Task: estimate the PET-OMAD-S (machine-learned potential) result for the Zr-Ag-Au-Zn compound Zr2AgAuZn4 (space group Amm2).
Answer: energy of mixing from ZrAuZn2 and ZrAgZn2 in the Cmcm structure 0.503 meV/atom